DFT results

| Compound | Case | Theory | Remark | Result |
|---|---|---|---|---|
| L12 NbZn3 | r2SCAN structure | HSE06 + Boltzmann transport with a constant relaxation time | the same calculation in r2SCAN missed its lab check on Hall coefficients for a constant mean free path; the mean Hall coefficient's sign depends on the scattering that is assumed | initial slope dρ_H/dB of the ordinary Hall resistivity at 295 K (negative if electron-like) -2.00 ×10⁻¹⁰ m³/C |
| gaseous GaCl(NMe2)2 | name: chlorobis(dimethylamido)gallium | B2GP-PLYP-D3(BJ)//ωB97X-D3(BJ) | - | vertical ionisation energy (VIE) 7.94 eV |